{"formula": "KLi2BiCl6", "sg": "R-3", "xc": "r2SCAN+rVV10", "in-plane (ab) electron effective mass [m_0]": 0.90, "effective mass of electrons along the crystallographic c axis [m_0]": 11}
{"formula": "C6H10O6", "sg": "C2", "xc": "r2SCAN+rVV10", "b-axis electron effective mass [m_0]": 8.4, "electron mass 10° off the c-axis [m_0]": 18}
{"formula": "SrAgBr2Cl", "sg": "P2_1/m", "xc": "r2SCAN+rVV10", "b-axis electron effective mass [m_0]": 0.35, "electron m* at 13° relative to the a axis [m_0]": 0.38, "electron mass 13° off the ab-plane normal [m_0]": 0.44}
{"formula": "MnGa2Br4Cl4", "sg": "C2/m", "xc": "r2SCAN+U+rVV10", "electron effective mass at 2° from the normal to the bc plane [m_0]": 0.46, "b-axis electron effective mass [m_0]": 0.53, "electron mass 2° off the c-axis [m_0]": 0.82}
{"formula": "RbTl2NbBr8", "sg": "P2/m", "xc": "r2SCAN+rVV10", "electron mass 10° off the c-axis [m_0]": 1.2, "electron effective mass at 10° from the normal to the bc plane [m_0]": 2.3, "b-axis electron effective mass [m_0]": 7.8}
{"formula": "BiMgAtO6", "sg": "P312", "xc": "r²SCAN", "in-plane (ab) electron effective mass [m_0]": 0.71, "effective mass of electrons along the crystallographic c axis [m_0]": 0.79}
{"formula": "MgSnSiO5", "sg": "C2/c", "xc": "r²SCAN", "electron mass 10° off the ab-plane normal [m_0]": 0.37, "electron m* at 10° relative to the a axis [m_0]": 0.39, "b-axis electron effective mass [m_0]": 0.41}
{"formula": "K2TlGaI4", "sg": "P2/m", "xc": "r2SCAN+rVV10", "b-axis electron effective mass [m_0]": 0.34, "effective mass of electrons along the crystallographic c axis [m_0]": 0.36, "conduction-band effective mass along the bc-plane normal [m_0]": 1.6}
{"formula": "Rb2TlNbS4", "sg": "I-4", "xc": "r2SCAN+rVV10", "in-plane (ab) electron effective mass [m_0]": 0.96, "effective mass of electrons along the crystallographic c axis [m_0]": 7.7}
{"formula": "KAg2YF6", "sg": "R3", "xc": "r²SCAN", "in-plane (ab) electron effective mass [m_0]": 0.59, "effective mass of electrons along the crystallographic c axis [m_0]": 0.61}
{"formula": "Ag2HP3O9", "sg": "P-1", "xc": "r²SCAN", "electron mass 13° off the ab-plane normal [m_0]": 0.55, "electron m* at 3° relative to the a axis [m_0]": 0.62, "effective mass of electrons (12° from the normal to the a–c plane) [m_0]": 0.81}
{"formula": "Sr7Ir4O19", "sg": "P-1", "xc": "r²SCAN", "me* (19° from [1−10]) [m_0]": 22, "me* (12° from [111]) [m_0]": 26, "me* (11° from [11−1]) [m_0]": 35}
{"formula": "NaPdSnO4", "sg": "Imma", "xc": "r²SCAN", "me*[100] [m_0]": 1.2, "effective mass of electrons along the crystallographic c axis [m_0]": 1.3, "b-axis electron effective mass [m_0]": 1.6}
{"formula": "MoBr2Cl", "sg": "Pmmn", "xc": "r2SCAN+U+rVV10", "me*[100] [m_0]": 0.93, "effective mass of electrons along the crystallographic c axis [m_0]": 1.4}
{"formula": "FrKI2", "sg": "R-3m", "xc": "r2SCAN+rVV10", "in-plane (ab) electron effective mass [m_0]": 0.34, "effective mass of electrons along the crystallographic c axis [m_0]": 0.33}
{"formula": "C8H8EuNO9", "sg": "P-1", "xc": "r2SCAN+rVV10", "effective mass of electrons (18° from the normal to the a–c plane) [m_0]": 34}
{"formula": "Na3Ho2SbSe6", "sg": "C2/m", "xc": "r2SCAN+rVV10", "electron mass 10° off the ab-plane normal [m_0]": 0.68, "electron m* at 10° relative to the a axis [m_0]": 0.94, "b-axis electron effective mass [m_0]": 1.0}
{"formula": "C26H20O4", "sg": "P-1", "xc": "r2SCAN+rVV10", "me* (20° from [110]) [m_0]": 3.7, "me* (15° from [1−1−1]) [m_0]": 6.9, "me* (23° from [1−11]) [m_0]": 20}
{"formula": "Na4Y3UTe8", "sg": "R-3m", "xc": "r2SCAN+rVV10", "in-plane (ab) electron effective mass [m_0]": 0.44, "effective mass of electrons along the crystallographic c axis [m_0]": 0.67}
{"formula": "Rb4BiNp3S8", "sg": "R-3m", "xc": "r2SCAN+rVV10", "in-plane (ab) electron effective mass [m_0]": 0.60, "effective mass of electrons along the crystallographic c axis [m_0]": 0.84}
{"formula": "CsNiCl3", "sg": "P6_3/mmc", "xc": "r2SCAN+U+rVV10", "in-plane (ab) electron effective mass [m_0]": 11, "effective mass of electrons along the crystallographic c axis [m_0]": 24}
{"formula": "Sn4O(PO4)2", "sg": "P21/c", "xc": "r²SCAN", "electron mass 5° off the c-axis [m_0]": 1.0, "b-axis electron effective mass [m_0]": 2.1, "electron effective mass at 5° from the normal to the bc plane [m_0]": 3.2}
{"formula": "NaTaSb2O8", "sg": "Cmmm", "xc": "r²SCAN", "me*[100] [m_0]": 0.31, "effective mass of electrons along the crystallographic c axis [m_0]": 0.35, "b-axis electron effective mass [m_0]": 0.51}
{"formula": "Ca5CoO6", "sg": "C2/m", "xc": "r2SCAN+U", "me*[100] [m_0]": 3.5, "electron effective mass perpendicular to the ab plane [m_0]": 5.0, "b-axis electron effective mass [m_0]": 9.0}